First-principles data

formula & symmetry & theory & TiSn$_{3}$S$_{8}$–TiZr$_{3}$S$_{8}$ mixing energy (R-3m endmembers as reference) [meV per atom] \\
\hline
S8 Sn2 Ti1 Zr1 & C2/m, no. 12 & optB86b-vdW & 30.19 \\